First-principles data

We ran DFT (r2SCAN) on oxygen vacancy near the a-SiO$_2$/a-InGaZnO$_4$ interface (model 2) (0.5 Å into the amorphous InGaZnO4 from interface 2, total charge 0, reaction: the O vacancy + H2 → 2 H on its cations) (remark: one path at one site in one model; not checked against measurements) and found that its energy change from the isolated neutral site and gaseous H$_2$ to the initial state is 0.35 eV, its transition-state energy, E$_{TS}$, with the bare neutral site and H$_2$ in the gas phase as the energy zero is 1.51 eV and its ΔE$_{FS}$ vs. neutral site + H$_2$(g) is -0.65 eV.
When an oxygen vacancy close to the Ge(001)–GeO$_2$ interface in structural model 2 (1.5 Å into the Ge from interface 1, total charge 0, reaction: Ge-Ge + H2 → Ge-H + H-Ge) is calculated with HISS (remark: one path at one site in one model; not checked against measurements), the energy change from the isolated neutral site and gaseous H$_2$ to the initial state is 0.06 eV and the transition-state energy, E$_{TS}$, with the bare neutral site and H$_2$ in the gas phase as the energy zero is 2.79 eV.
When a regular Si-O bond near the interface of amorphous HfO2 on amorphous SiO2 (model 2) (0.7 Å into the amorphous SiO2 from interface 1, total charge 0, reaction: Si-O + H2 → Si-H + H-O) is calculated with DFT (r2SCAN) (remark: one path at one site in one model; an end point may not be fully relaxed; may include a change elsewhere in the stack; not checked against measurements), the energy change from the isolated neutral site and gaseous H$_2$ to the initial state is -0.06 eV, the transition-state energy, E$_{TS}$, with the bare neutral site and H$_2$ in the gas phase as the energy zero is 2.62 eV and the ΔE$_{FS}$ vs. neutral site + H$_2$(g) is 1.99 eV.
We ran HISS on an O vacancy in the near-interface region of amorphous SiO$_2$ on a single MoS$_2$ layer (4.5 Å into the amorphous SiO2 from interface 1, total charge 0, reaction: Si-Si + H2 → Si-H + H-Si) (remark: one path at one site in one model; may include a change elsewhere in the stack; not checked against measurements) and found that its energy change from the isolated neutral site and gaseous H$_2$ to the initial state is -0.02 eV, its transition-state energy, E$_{TS}$, with the bare neutral site and H$_2$ in the gas phase as the energy zero is 2.85 eV and its ΔE$_{FS}$ vs. neutral site + H$_2$(g) is -0.28 eV.
When a regular Si-O bond near the SiO$_2$/Si(001) interface (0.5 Å into the Si from interface 1, total charge 0, reaction: Si-O + H2 → Si-H + H-O) is calculated with RPBE (remark: one path at one site in one model; not checked against measurements), the energy change from the isolated neutral site and gaseous H$_2$ to the initial state is 0.41 eV, the transition-state energy, E$_{TS}$, with the bare neutral site and H$_2$ in the gas phase as the energy zero is 2.37 eV and the ΔE$_{FS}$ vs. neutral site + H$_2$(g) is 1.39 eV.
We ran RPBE on a normal Hf-O bond in the near-interface region of HfO$_2$ on GaAs(110) (1.8 Å into the amorphous HfO2 from interface 1, the upper (110) face of GaAs against HfO2, total charge 0, reaction: Hf-O + H2 → Hf-H + H-O) (remark: one path at one site in one model; the reactants have a lower arrangement; not checked against measurements) and found that its energy change from the isolated neutral site and gaseous H$_2$ to the initial state is 0.94 eV.
When V_O near the interfaces of SiO$_2$ on polar-terminated GaN (6.1 Å into the amorphous SiO2 from interface 1, the Ga face, (0001), of GaN against SiO2, total charge 0, reaction: Si-Si + H2 → Si-H + H-Si) is calculated with HISS (remark: one path at one site in one model; may include a change elsewhere in the stack; not checked against measurements), the energy change from the isolated neutral site and gaseous H$_2$ to the initial state is 0.09 eV, the transition-state energy, E$_{TS}$, with the bare neutral site and H$_2$ in the gas phase as the energy zero is 2.11 eV and the ΔE$_{FS}$ vs. neutral site + H$_2$(g) is -1.95 eV.